First-principles data

Calculations on an O atom (bonded to 1 In, 1 Ga and 2 Zn; 3.12 Å from the defect) at an O vacancy holding one H (charge +1; as H on metal; the missing O was bonded to 3 In; nearest metals In at 2.0 Å, In at 2.1 Å, In at 2.3 Å, Zn at 3.1 Å and In at 3.1 Å) in a-InGaZnO4 with LAK on r2SCAN geometries (remark: such values missed their lab check; a learned potential made the glass) yield an oxygen-17 quadrupolar coupling C_Q of 2.12 MHz. Calculations on the etch step (*CH2)2(*O)SiF + HF(g) + HF(g) → (*CH2)(*O)SiF2 + *CH3 + HF(g) (HF breaking the Si-C back bond, with a second HF as the proton's relay; CH2 in place of two of the site's O neighbours) on α-cristobalite SiO2(101) with 4.9 ≡Si-OH per nm² (one OH per surface Si bearing it) (periodic surface cell, 1.63 nm² in area) with transition-state theory on r2SCAN+rVV10 (remark: this method missed its lab check on barriers) yield a base-10 logarithm of the forward rate constant in s⁻¹ at 25 °C, with the adsorbed state as the initial state of -27.9, a base-10 logarithm of the forward rate constant in s⁻¹ at 250 °C, with the adsorbed state as the initial state of -10.7 and a base-10 logarithm of the forward rate constant in s⁻¹ at 600 °C, with the adsorbed state as the initial state of -1.5.